| crystal | symmetry | case | method | remark | result |
|---|---|---|---|---|---|
| Mg₂IrAl₃ | R3̄m | - | r²SCAN+SOC | - | DOS near EF (about ±0.4 eV) 0.329 states/eV per atom |
| HfAg₃S₄ | P4̄3m | neutral antisite silver on the hafnium sublattice, 32-atom host supercell | PBEsol | - | DOS near EF (about ±0.4 eV) 0.665 states/eV per atom |
| Sc4CNSeS | P2/m | - | r²SCAN | - | DOS near EF (about ±0.4 eV) 0.269 states/eV per atom; Sc₄CNSe₂–Sc₄CNS₂ mixing energy (P2/m endmembers as reference) 9.156 meV atom⁻¹ |
| SrPtIn | P2₁3 | - | HSE06 | - | DOS near EF (about ±0.4 eV) 0.409 states/eV per atom |
| Cu3Au-type Sc₃In | - | neutral indium vacancy, 32-atom host supercell | WC | - | DOS near EF (about ±0.4 eV) 1.570 states/eV per atom |
| Ni₂Au₂In | C2/c | substitutional lead on the indium site, site fraction 1/6 | r²SCAN+SOC | - | DOS near EF (about ±0.4 eV) 0.633 states/eV per atom |
| TiRhCoZn | F4̄3m | - | optB86b-vdW | - | DOS near EF (about ±0.4 eV) 0.330 states/eV per atom |
| SnSi₇C₂Ge₆ | Imm2 | neutral antisite tin on the silicon sublattice (next to 4 Ge), 32-atom host supercell | AM05 | - | DOS near EF (about ±0.4 eV) 0.208 states/eV per atom |
| WVS₃Se | P3m1 | - | rVV10 | - | DOS near EF (about ±0.4 eV) 0.272 states/eV per atom; spin polarisation of the electronic states near the Fermi level -33.45 %; maximum spin magnetic moment on a single atom 0.796 Bohr magnetons |
| Co₂AuS₄ | I4₁/amd | substitutional copper on the cobalt site, site fraction 1/8 | PBEsol | - | DOS near EF (about ±0.4 eV) 0.493 states/eV per atom |
| Mg₅Ag₅Zn₂ | C2/m | - | r²SCAN+rVV10 | - | DOS near EF (about ±0.4 eV) 0.277 states/eV per atom |
| In₄Sn₄Bi₃Sb | P4̄3m | - | r²SCAN | doubtful | DOS near EF (about ±0.4 eV) 0.311 states/eV per atom |